Within r2SCAN ΔSCF on r2SCAN+rVV10 geometries, a Cl atom (in ClOS; bonded to S) of reacted SOCl2 (split into ClOS (on Si) and Cl (on Si)) on H-capped Si(111) with H bonded 1:1 to the top-layer Si atoms (coverage 0.87 × 10¹⁴ cm⁻²) (remark: not checked against measurements; other products may be lower) is found to have an initial-state contribution to the Cl 2p3/2 core-level shift relative to Cl bonded to S in gas-phase SOCl2 of -0.38 eV.